First-principles data

At the r2SCAN+rVV10 level, NaLiTaNbO6 (R3) shows an energy of formation of -2.9 eV per atom. According to PET-OMAD-S (machine-learned potential), SnSi3CGe3 (Cm) has an energy of formation of 0.3 eV per atom. At the PBE level, CaVSi2 (Pnma) shows an energy of formation of -0.4 eV per atom. According to PBE+D4, MgZnSe2 (R3m) has an energy of formation of -0.9 eV per atom. According to rVV10, V2SSeTe2 (Cm) has an energy of formation of -0.5 eV per atom. According to PBE+D3(BJ), InVP2Cl2 (P-6m2) has an energy of formation of -0.4 eV per atom. In the lab, Ag2O2 (P21/c) shows a formation enthalpy of -5.8 kcal/mol (298 K). At the MACE-MPA-0 (machine-learned potential) level, AgO (P42/mmc) shows an energy of formation of -0.2 eV per atom. According to WC, Ga3Al3N5Sb (Cm) (remark: doubtful: it includes the strain energy of another functional's geometry) has an energy of formation of -0.5 eV per atom. At the r²SCAN level, SnAl7 (P4/mmm) shows an energy of formation of 0.1 eV per atom. At the PBEsol+D3(BJ) level, Cd2Mg6S7Se (Cm) shows an energy of formation of -1.3 eV per atom. At the PET-OMAD-S (machine-learned potential) level, Sn2GePb2 (Imm2) shows an energy of formation of 0.2 eV per atom. At the PBEsol level, Cu2Sc2S3Se (C2) shows an energy of formation of -1.1 eV per atom. At the r²SCAN level, ordered HfGe0.5Si1.5 (C2) (remark: doubtful: it includes the strain energy of another functional's geometry) shows an energy of formation of -0.4 eV per atom. According to BLYP, Ni2Cu3Al3 (P4mm) (remark: doubtful: it includes the strain energy of another functional's geometry) has an energy of formation of -0.2 eV per atom. At the r²SCAN level, In5Ga3Se8 (P3m1) (remark: doubtful: it includes the strain energy of another functional's geometry) shows an energy of formation of -0.7 eV per atom. According to LDA, Te2MoO9 (Cmmm) (remark: doubtful: it includes the strain energy of another functional's geometry) has an energy of formation of -1.5 eV per atom. At the BLYP level, Ge3SeTe2 (C2/m) (remark: doubtful: it includes the strain energy of another functional's geometry) shows an energy of formation of 0.0 eV per atom. At the r²SCAN level, KTiO3 (P4mm) shows an energy of formation of -2.4 eV per atom. According to LAK, SrCaHfSnO6 (F-43m) (remark: doubtful: it includes the strain energy of another functional's geometry) has an energy of formation of -3.1 eV per atom. According to AM05, Pb2GeS3 (P-3m1) (remark: doubtful: it includes the strain energy of another functional's geometry) has an energy of formation of -0.4 eV per atom. At the MACE-MPA-0 (machine-learned potential) level, ZrGeO4 (Pmc21) shows an energy of formation of -2.5 eV per atom. At the PBE+U level, Ir3CoO6 (Cmmm) shows an energy of formation of -1.1 eV per atom. According to revTPSS, ZrTa3Si4 (Pm) (remark: doubtful: it includes the strain energy of another functional's geometry) has an energy of formation of -0.6 eV per atom. According to rev-vdW-DF2, SnMoTe4 (P2/m) has an energy of formation of -0.1 eV per atom.